Pd<sub>12</sub>GaBi<sub>3</sub> (P4/mmm) / DFT (r2SCAN) / heat of formation -0.29 eV per atom
La<sub>2</sub>FeAl<sub>3</sub> (P6<sub>3</sub>/mmc) / DFT (r2SCAN) / La-5d N(E<sub>F</sub>) per eV per La atom 0.78 / La-4f N(E<sub>F</sub>) per eV per La atom 0.11 / Fe-3d N(E<sub>F</sub>) per eV per Fe atom 0.93 / Al-3p N(E<sub>F</sub>) per eV per Al atom 0.27
Ba3InP3 (Pnma) / r2SCAN+rVV10 / bulk modulus B 37 GPa
Y<sub>6</sub>GaSe<sub>5</sub> (C2/m) / DFT (r2SCAN) / Re ε<sub>r</sub> at 633 nm wavelength 1.2 / ε″(633 nm) 6.6
SrGaSn<sub>3</sub> (C2/m) / DFT (r2SCAN) / mean atoms-in-molecules (AIM) charge on Sr 1.37 e / mean atoms-in-molecules (AIM) charge on Ga -0.23 e / mean atoms-in-molecules (AIM) charge on Sn -0.38 e
Mg<sub>8</sub>PdAg<sub>2</sub> (C2/m) / DFT (r2SCAN) / Im ε<sub>inter</sub> at ħω = 3 eV 5.8 / Im ε<sub>inter</sub> at ħω = 5 eV 1.7
akatoreite (Mn<sub>9</sub>Al<sub>2</sub>Si<sub>8</sub>O<sub>24</sub>(OH)<sub>8</sub>) / r2SCAN+U / energy above the hull (EAH) 0.0 meV per atom / density 3.49 g/cm^3; vs experiment: density = 3.48 g/cm³ (akatoreite, measured specific gravity)
ZrTaAlC (P-6m2) / DFT (r2SCAN) / Zr-site V<sub>zz</sub> 3.86 ×10²¹ V/m² / Zr quadrupolar asymmetry parameter η<sub>Q</sub> 0.00 / modulus of the zirconium nuclear quadrupole coupling e²Qq/h 16.4 MHz / frequency of the uppermost Zr NQR line 4.93 MHz / Ta-site V<sub>zz</sub> 6.89 ×10²¹ V/m² / Ta quadrupolar asymmetry parameter η<sub>Q</sub> 0.00
Sc6Ru5Zn (Immm) / DFT (r2SCAN) / average volume of scandium atoms by Bader partitioning 10.3 Å^3 / average volume of ruthenium atoms by Bader partitioning 23.5 Å^3 / average volume of zinc atoms by Bader partitioning 19.6 Å^3
Ti2Cu2Zn (Cmmm) / DFT (r2SCAN) / Ti-site V<sub>zz</sub> 1.87 ×10²¹ V/m² / Ti quadrupolar asymmetry parameter η<sub>Q</sub> 0.08 / modulus of the titanium nuclear quadrupole coupling e²Qq/h 11.1 MHz / frequency of the uppermost Ti NQR line 2.39 MHz / Cu-site V<sub>zz</sub> 2.78 ×10²¹ V/m² / Cu quadrupolar asymmetry parameter η<sub>Q</sub> 0.88
YbCuBi (P6<sub>3</sub>/mmc) / DFT (r2SCAN) / shortest Cu–Bi bond length 2.63 Å / shortest Yb–Cu bond length 3.30 Å
Sr2Pd4Al5 (Pnma) / DFT (r2SCAN) / C<sub>11</sub> 140 GPa / C<sub>12</sub> 57.8 GPa / C<sub>13</sub> 60.0 GPa / C<sub>22</sub> 165 GPa / C<sub>23</sub> 56.1 GPa / C<sub>33</sub> 122 GPa